Computed values

r²SCAN run on NiAl intermetallic in No. 141 finished: DOS within ~0.4 eV of EF = 0.261 states/eV per atom
HSE run on SrMg4AgZn2 intermetallic in No. 166 finished: DOS within ~0.4 eV of EF = 0.370 states/eV per atom, Voigt–Reuss–Hill shear modulus = 19.91 GPa, VRH Young's modulus = 50.06 GPa, C11 = 77.59 GPa, C12 = 21.99 GPa, C13 = 19.33 GPa